- Cu2HgSiSe3S [Cm]: DD-RSH-CAM with spin-orbit coupling theoretical band gap 1.4 eV